TaNbO<sub>5</sub> (Amm2, No. 38) was studied in DFT (PBE) (remark: doubtful: the cell and its end members may not have kept one structure), where its formation energy referenced to the Cmmm phases of Ta<sub>2</sub>O<sub>5</sub> and Nb<sub>2</sub>O<sub>5</sub> equals -1.120 meV per atom.